Calculated properties

Formula, Space group, System, Method, Remark, Result
"wurtzite AlN with Y on 16.7% of the cation sites, with the dopants filling adjacent basal planes in turn", -, "stress-free, Al40Y8N48 cell, uniform polarization reversal through the layered hexagonal structure", GGA-PBEsol, not checked against measurements, "switching barrier 194.4 meV per formula unit; energy of the reversed state relative to the start, with the dopants left in place -0.1 meV per formula unit"
SrTl2, P63/mmc, r2SCAN structure, r2SCAN meta-GGA, -, ballistic conductance per area (across the (0001) plane) 0.152 ×10¹⁵ S/m²; ballistic conductance per area (across the (10-10) plane) 0.162 ×10¹⁵ S/m²; ballistic conductance per area (across the (11-20) plane) 0.164 ×10¹⁵ S/m²; ballistic conductance per area (across the (10-11) plane) 0.162 ×10¹⁵ S/m²
sinoite (disilicon dinitride oxide), -, Re(Si), HSE06 hybrid DFT, -, highest stable charge 2 e
beta-gallium sesquioxide, "C2/m, monoclinic", "Ag(Ga), 6-fold O-coordinated Ga site, mean distance 2.00 Å, total magnetic moment 0 μB for q = +2 and 1 μB for q = +1", r2SCAN meta-GGA, one charge would lose its carrier to a band; such values missed their lab check, "effective phonon energy (charge +2, along the +2/+1 configuration coordinate) 35 meV; relaxation energy (charge +1, from the geometry of charge +2) 0.73 eV; Huang Rhys factor (charge +1, from the geometry of charge +2) 16; effective phonon energy (charge +1, along the +2/+1 configuration coordinate) 36 meV; emission width at 0 K (electron capture at charge +2) 0.46 eV"